Calculated properties

rev-vdW-DF2 run on alpha-cristobalite SiO2 (101) surface carrying 4.9 × 10¹⁴ single silanols/cm², band of the O-H stretch of hydrogen-bonded OH bonded to Si (one mode per cell) at the reacting site after the step In-O-H* + HfCl4 → In-O-HfCl3* + HCl (earlier: InMe3 binds at O-H and loses Me as CH4, then H2O replaces the grafted group's Me with OH, releasing CH4 (twice)), slab model with a cell area of 1.6 nm² (remark: the product may have lower forms) finished: mean length of the stretching bonds = 1.000 Å